Computed values

- CuLa₃S₇Ti [No. 173]: hybrid DFT (HSE06) computed direct gap Eg,dir 2.681 eV, G_VRH 29.92 GPa, E_VRH 77.63 GPa, c11 109.8 GPa, c12 38.27 GPa, c13 49.15 GPa
- MgS₄TeZn₄ [No. 119]: MACE-MPA-0 (machine-learned potential) c44 29.73 GPa, isotropic Poisson ratio (VRH) 0.328, longitudinal sound speed in the polycrystalline material 4.688 km/s, polycrystalline transverse sound velocity 2.374 km/s, ΘD (elastic) 280.8 K
- carbon diselenide [No. 64], under 3 GPa pressure: rVV10 cell volume per atom 23.3 A^3/atom
- Ag₂C₂O₆Zn [No. 147]: rev-vdW-DF2 electron effective mass m* 0.61 m_0
- Co₂IrNb₂Ru₃ [No. 25]: DFT (r2SCAN) cell volume per atom 13.7 A^3/atom
- Ta5VAu2 [P-4m2]: DFT (r2SCAN) volumetric mass density 16.23 g cm⁻³, mean NN distance 2.646 Å, cell length a 5.186 Å, unit-cell edge length c 5.135 Å, mean bond length between the Au site and its 12 nearest neighbours 2.890 Å
- Al₇Ti₃ [No. 12]: DFT-PBEsol cell volume per atom 15.6 A^3/atom
- Ba₇In₃O₂ [No. 65]: DFT (r2SCAN) ΘD (elastic) 187.4 K
- MoTa₂W₄ [No. 166], -2.4% axial strain in the [0001] direction: DFT (r2SCAN) cell length a 4.548 Å, unit-cell edge length c 19.09 Å, volumetric mass density 17.38 g cm⁻³, mean NN distance 2.698 Å, d_min(Mo–first shell) 2.698 Å, longest center-to-vertex distance in the Mo coordination polyhedron 2.776 Å
- C₁₀H₄I₂N₄S₄ [No. 14]: TM computed energy band gap 1.07 eV
- MnNi5Cu2 [I4/mmm], at 8 GPa: DFT-PBEsol cell volume per atom 10.4 A^3/atom
- Al₆CuPtRh [No. 99]: MACE-MPA-0 (machine-learned potential) cell volume per atom 17.0 A^3/atom